Calculated properties

1. aluminium nitride (P6_3mc, #186), periodically ordered alloy containing 1 Ga_Al per 4 Al lattice sites, wurtzite structure, neutral Al3GaN4 cell of symmetry P3m1, Ga fills whole (0001) planes, in shear on (10-10) along [-12-10], other stresses relaxed: DFT (r2SCAN) length of the most stretched Al–N bond at 17.5% shear strain 1.935 Å, length of the most stretched Al–N bond at 21% shear strain 1.941 Å, length of the most stretched Al–N bond at 24.5% shear strain 1.946 Å, length of the most stretched Al–N bond at 26.2% shear strain 1.947 Å, length of the most stretched Al–N bond at 28% shear strain 1.949 Å